DFT results

Formula	Space group	System	Functional	Result
Ti₄GaN₂	Cmcm, orthorhombic	-	DFT-r2SCAN	formation energy -1.38 eV per atom
InGeF₇	Pnma, orthorhombic	non-spin-polarized	r2SCAN+U+rVV10	theoretical least direct gap 4.82 eV
pyrite-type MgTe₂(100) slab	Pa-3, cubic	-	DFT-r2SCAN	ionization potential 5.28 eV
IrZn2Sb	Pmn21	-	r2SCAN+rVV10	formation energy -0.26 eV per atom